1. 9R Li (R-3m), (11-20) surface, 7.7 Å film: MEAM (force field) surface energy 0.4 J/m²